Task: estimate the r2SCAN result for Sr6N3Br2F [P-3m1].
Answer: effective hole mass parallel to the ab plane 11 m_e

Task: estimate the r2SCAN+rVV10 result for AgMn2InTe4 [I-42m].
Answer: elastic stiffness constant C11 54.1 GPa, elastic stiffness constant C12 38.1 GPa, elastic stiffness constant C13 38.0 GPa, elastic stiffness constant C33 52.3 GPa, elastic stiffness constant C44 17.2 GPa and elastic stiffness constant C66 17.2 GPa